La3Ni2Au4 (C2/m) by DFT-r2SCAN => average QTAIM atomic volume of La 21.7 Å^3, average QTAIM atomic volume of Ni 17.8 Å^3, average QTAIM atomic volume of Au 26.3 Å^3
Sr2MgPd4P3 (P-4m2) by DFT-r2SCAN => unscreened plasma energy of the conduction electrons 3.80 eV, lowest unscreened intraband plasma energy over electric-field directions 3.33 eV, energy of the lowest plasmon mode 14.28 eV, plasmonic figure of merit −ε′/ε″ at 633 nm 0.31, total solar absorptance of an opaque surface 47 %, daylight transmission at 10 nm thickness 46 %
Ag4SbS4 (Cmcm) by DFT-r2SCAN => calculated band-gap energy 0.00 eV
AcAlF6 (R-3m) by DFT-r2SCAN => me* (DOS) 0.45 mₑ, CB effective density of states at 300 K 7.6e+18 cm⁻³, energy separation to the next conduction band 1.62 eV, hole effective mass mh* 2.7 mₑ, density-of-states mass md* for holes 3.3 mₑ, effective density of states for holes at T = 300 K 1.5e+20 cm⁻³